{"compound": "bare TiN(100) versus amorphous Al2O3 with 7.2 OH per nm²", "system": "initial uptake of bis(cyclopentadienyl)dihydridomolybdenum after the inhibitor acetic acid (100 Pa; a full layer wherever it stays), precursor at 10 Pa", "method": "transition-state theory on optB88-vdW//r2SCAN+rVV10 (no better than guessing on published processes)", "remark": "r2SCAN+rVV10 missed its lab check on sticking probabilities; first steps on ideal surfaces, not a film's selectivity; one patch of a glass that a learned potential made; the slab has a lower form; this approach missed its lab check on selectivity; uptake on Al2O3 is rough; uptake on TiN(100) is rough", "log10 of the uptake rate on TiN(100) over that on Al2O3 (150 °C)": -1.1}